Ba2VSe4 (P21/m) / r²SCAN (remark: the magnetic order is undecided) / largest site-resolved magnetic moment: 0.97 Bohr magnetons / saturation magnetisation μ_0M_s: 0.05 T
MoNi5 (P-62m, #189) / r²SCAN / B_0: 242 GPa
TlSb15Br48 (Cm, #8), (31-1) surface / r²SCAN+rVV10 / surface energy: 0.2 J/m²
Gd3TlO (Pm-3m) / r²SCAN / elongation of the Wulff polyhedron: 1 / equilibrium morphology flatness: 1 / fractional area of the dominant set of symmetry-equivalent faces on the Wulff polyhedron: 41 % / mean surface energy of the equilibrium morphology: 1.039 J/m² / formation energy of a 5 nm nanoparticle: -1.277 eV/atom / sphericity (Wulff construction): 0.95
B1 neodymium monoselenide / r²SCAN+rVV10 / formation energy: -2.1 eV/atom; vs measured: formation enthalpy -409.9 kJ/mol (298 K)
HfVSi (Pnma, #62) / r²SCAN / density: 9.01 g cm⁻³ / formation energy ΔE_cp relative to the most competing phases: 21 meV/atom / cohesive energy: 6.02 eV/atom / DOS(E_F): 0.56 per eV per atom
Ba2Mn(AsO4)2 (P21/c, #14), (001) surface / r²SCAN+U / IP: 4.8 eV
SrNdAlO4 (I4mm) / HSE (remark: 4f moments left out) / total magnetic moment per atom: 0.0 μB/atom
Hf2ZrC2 (R-3m, #166) / r²SCAN / B_0: 164 GPa
CuS2 (copper disulfide) (Pnnm, #58) / r²SCAN / density: 4.32 g cm⁻³ / formation energy ΔE_cp relative to the most competing phases: 7 meV/atom / cohesive energy: 3.46 eV/atom / DOS(E_F): 0.42 per eV per atom; vs measured: CuS2 (pyrite type, Pa-3): density 4.24 g/cm³
ZrWO4 (P-1, #2) / r²SCAN+rVV10 / atomic volume: 12 Å³ per atom
MgZr2N (R-3m, #166) / r²SCAN / total magnetic moment per atom: 0.0 μB/atom
CaZn3 (Cmcm), (132) surface / r²SCAN / work function: 3.5 eV
Tl3TaTe4 (I-43m, #217) / r²SCAN+rVV10 / total magnetic moment per atom: 0.0 μB/atom
ordered Mg0.5Zn0.5SiAs2 (I-4, #82), Na_Zn / the study of a defect (r²SCAN, against HSE06's band edges, with one trapped carrier's self-interaction removed) / mid-gap defect formation energy in the most favourable chemical-potential limit: 0.73 eV
LaZn3Ge (Cmcm, #63), (110) surface / r²SCAN / work function: 3.8 eV
SnSiO3 (P2/c, #13) / r²SCAN+rVV10 / atomic volume: 14 Å³ per atom
InMo7(P2O7)8 (P-1, #2) / r²SCAN+U / modulus of elasticity in shear: 46 GPa / E: 110 GPa
CaCdSeS (P3m1, #156) / HSE / calculated band gap E_g: 1.7 eV
YTaN3 (P21/c) / r²SCAN / modulus of elasticity in shear: 94 GPa / E: 244 GPa
FePd8 (I4/mmm, #139) / r²SCAN / largest site-resolved magnetic moment: 3.60 Bohr magnetons / saturation magnetisation μ_0M_s: 0.56 T / modulus of the electron spin polarization P(E_F): 65 % / FM stabilisation energy against the most favourable competing order: 110 meV per magnetic atom
CaZr(BO3)2 (R-3) / G0W0@r²SCAN (with r²SCAN's spin-orbit coupling added) / calculated lowest direct G₀W₀ quasiparticle gap including SOC: 7.49 eV / calculated energy difference between the lowest direct and fundamental quasiparticle gaps (G₀W₀ including spin–orbit coupling): 0.00 eV
CdAlAsSe (R3m, #160) / evGW0 from r²SCAN / E_g^dir (evGW₀): 2.36 eV
AgPtAsS2 (Cmc21, #36), (130) surface / r²SCAN / r2SCAN molecular adsorption energy of CH4: -0.10 eV